| Formula | System | Functional | Remark | C 1s XPS chemical shift from C bound to 3 H and one O in gaseous methanol [eV] |
|---|---|---|---|---|
| HfO₂(001) (monoclinic, hydroxylated, bridging OH at 7.6 nm⁻²) | C atom (bonded to 3 H and O) of intact adsorbed MeOH, at a coverage of 0.95/nm² | PBEsol ΔSCF on r2SCAN+rVV10 geometries | not checked against measurements | -0.46 |